Calculated properties

When Ru2Be3 (P4/mbm) is calculated with r²SCAN, the states at the Fermi level per eV per atom of its element (Ru 4d) is 0.13.

We ran r²SCAN on Mn1 W4 (I4/m) and found that its states at the Fermi level per eV per atom of its element (W 5d) is 0.68 and its states at the Fermi level per eV per atom of its element (Mn 3d) is 1.02.

When PbBi6O12 (R-3) is calculated with r²SCAN, the states at the Fermi level per eV per atom of its element (Pb 6s) is 0.002, the states at the Fermi level per eV per atom of its element (Pb 6p) is 0.030, the states at the Fermi level per eV per atom of its element (Bi 6s) is 0.30, the states at the Fermi level per eV per atom of its element (Bi 6p) is 0.080 and the states at the Fermi level per eV per atom of its element (O 2p) is 0.53.

We ran r²SCAN on Al1 Ni4 Si1 (C2/m) and found that its states at the Fermi level per eV per atom of its element (Ni 3d) is 0.59, its states at the Fermi level per eV per atom of its element (Al 3p) is 0.24 and its states at the Fermi level per eV per atom of its element (Si 3p) is 0.26.

When MnCo2AuN (P4/mmm) is calculated with r²SCAN, the states at the Fermi level per eV per atom of its element (Mn 3d) is 0.26, the states at the Fermi level per eV per atom of its element (Co 3d) is 0.78, the states at the Fermi level per eV per atom of its element (Au 5d) is 0.082 and the states at the Fermi level per eV per atom of its element (N 2p) is 0.23.

When Ba1 Fe4 Sb12 (Im$\bar{3}$) is calculated with r²SCAN, the states at the Fermi level per eV per atom of its element (Ba 5d) is 0.25, the states at the Fermi level per eV per atom of its element (Fe 3d) is 0.78, the states at the Fermi level per eV per atom of its element (Sb 5s) is 0.019 and the states at the Fermi level per eV per atom of its element (Sb 5p) is 0.14.

We ran r²SCAN on O12 Pu1 Tl6 (R$\bar{3}$) and found that its states at the Fermi level per eV per atom of its element (Tl 6s) is 0.077, its states at the Fermi level per eV per atom of its element (Tl 6p) is 0.018, its states at the Fermi level per eV per atom of its element (Pu 6d) is 0.003, its states at the Fermi level per eV per atom of its element (Pu 5f) is 0.34 and its states at the Fermi level per eV per atom of its element (O 2p) is 0.040.

We ran r²SCAN on Ba2IrPtSn4 (Amm2) and found that its states at the Fermi level per eV per atom of its element (Ba 5d) is 0.35, its states at the Fermi level per eV per atom of its element (Ir 5d) is 0.50, its states at the Fermi level per eV per atom of its element (Pt 5d) is 0.21, its states at the Fermi level per eV per atom of its element (Sn 5s) is 0.044 and its states at the Fermi level per eV per atom of its element (Sn 5p) is 0.35.

We ran r2SCAN+rVV10 on La4CoPdI2 (P2/m) and found that its states at the Fermi level per eV per atom of its element (La 5d) is 0.86, its states at the Fermi level per eV per atom of its element (La 4f) is 0.088, its states at the Fermi level per eV per atom of its element (Co 3d) is 0.10, its states at the Fermi level per eV per atom of its element (Pd 4d) is 0.034 and its states at the Fermi level per eV per atom of its element (I 5p) is 0.042.

We ran r²SCAN on Co1 Ga3 Pt12 (P4/mmm) and found that its states at the Fermi level per eV per atom of its element (Co 3d) is 0.42, its states at the Fermi level per eV per atom of its element (Pt 5d) is 0.80, its states at the Fermi level per eV per atom of its element (Ga 4s) is 0.096 and its states at the Fermi level per eV per atom of its element (Ga 4p) is 0.087.

When Al9 Ca2 Pt3 (Cmcm) is calculated with r²SCAN, the states at the Fermi level per eV per atom of its element (Ca 3d) is 0.25, the states at the Fermi level per eV per atom of its element (Pt 5d) is 0.065 and the states at the Fermi level per eV per atom of its element (Al 3p) is 0.12.

When HfZrNi (Fddd) is calculated with r²SCAN, the states at the Fermi level per eV per atom of its element (Hf 5d) is 1.06, the states at the Fermi level per eV per atom of its element (Zr 4d) is 1.03 and the states at the Fermi level per eV per atom of its element (Ni 3d) is 0.46.

We ran r²SCAN on TiPd6Al5 (Immm) and found that its states at the Fermi level per eV per atom of its element (Ti 3d) is 1.65, its states at the Fermi level per eV per atom of its element (Pd 4d) is 0.23 and its states at the Fermi level per eV per atom of its element (Al 3p) is 0.31.

We ran r²SCAN on Ba2Ca3Si7 (P-62m) and found that its states at the Fermi level per eV per atom of its element (Ba 5d) is 0.30, its states at the Fermi level per eV per atom of its element (Ca 3d) is 0.25 and its states at the Fermi level per eV per atom of its element (Si 3p) is 0.14.

When Au2 Ca2 In1 Pd5 (P4/mbm) is calculated with r²SCAN, the states at the Fermi level per eV per atom of its element (Ca 3d) is 0.18, the states at the Fermi level per eV per atom of its element (Pd 4d) is 0.18, the states at the Fermi level per eV per atom of its element (Au 5d) is 0.059, the states at the Fermi level per eV per atom of its element (In 5s) is 0.077 and the states at the Fermi level per eV per atom of its element (In 5p) is 0.69.

When Y2Ni2Ge3 (Cmcm) is calculated with r²SCAN, the states at the Fermi level per eV per atom of its element (Y 4d) is 0.50, the states at the Fermi level per eV per atom of its element (Ni 3d) is 0.63, the states at the Fermi level per eV per atom of its element (Ge 4s) is 0.017 and the states at the Fermi level per eV per atom of its element (Ge 4p) is 0.25.

We ran r²SCAN on Cr2 Cu1 Ni9 (P4/mmm) and found that its states at the Fermi level per eV per atom of its element (Cr 3d) is 1.18, its states at the Fermi level per eV per atom of its element (Ni 3d) is 0.92 and its states at the Fermi level per eV per atom of its element (Cu 3d) is 0.31.

We ran r²SCAN on Al1 B2 Co2 (P4/mbm) and found that its states at the Fermi level per eV per atom of its element (Co 3d) is 0.59, its states at the Fermi level per eV per atom of its element (Al 3p) is 0.093 and its states at the Fermi level per eV per atom of its element (B 2p) is 0.13.

We ran r²SCAN on Cu1 Zn5 (Cm) and found that its states at the Fermi level per eV per atom of its element (Cu 3d) is 0.048 and its states at the Fermi level per eV per atom of its element (Zn 3d) is 0.004.

When Pd1 Rh1 Ti1 Zn1 (I$\bar{4}$m2) is calculated with r²SCAN, the states at the Fermi level per eV per atom of its element (Ti 3d) is 0.72, the states at the Fermi level per eV per atom of its element (Rh 4d) is 0.20, the states at the Fermi level per eV per atom of its element (Pd 4d) is 0.11 and the states at the Fermi level per eV per atom of its element (Zn 3d) is 0.008.

We ran r²SCAN on Ag1 Ga4 Pd1 (Fddd) and found that its states at the Fermi level per eV per atom of its element (Pd 4d) is 0.21, its states at the Fermi level per eV per atom of its element (Ag 4d) is 0.067, its states at the Fermi level per eV per atom of its element (Ga 4s) is 0.12 and its states at the Fermi level per eV per atom of its element (Ga 4p) is 0.27.

When SnBiAs2 (R-3m) is calculated with r2SCAN+rVV10, the states at the Fermi level per eV per atom of its element (Sn 5s) is 0.21, the states at the Fermi level per eV per atom of its element (Sn 5p) is 0.17, the states at the Fermi level per eV per atom of its element (Bi 6s) is 0.051, the states at the Fermi level per eV per atom of its element (Bi 6p) is 0.32, the states at the Fermi level per eV per atom of its element (As 4s) is 0.027 and the states at the Fermi level per eV per atom of its element (As 4p) is 0.42.

When Zr2Co3 (Immm) is calculated with r²SCAN, the states at the Fermi level per eV per atom of its element (Zr 4d) is 0.86 and the states at the Fermi level per eV per atom of its element (Co 3d) is 0.70.

We ran r²SCAN on Ca2 Pt1 Rh3 Sn4 (P$\bar{4}$m2) and found that its states at the Fermi level per eV per atom of its element (Ca 3d) is 0.42, its states at the Fermi level per eV per atom of its element (Rh 4d) is 0.70, its states at the Fermi level per eV per atom of its element (Pt 5d) is 0.30, its states at the Fermi level per eV per atom of its element (Sn 5s) is 0.052 and its states at the Fermi level per eV per atom of its element (Sn 5p) is 0.52.